Crystal & Symmetry & Theory & E_form [eV atom⁻¹] \\
\hline
Y3Ir2Au & P4/mmm & r²SCAN & -0.90 \\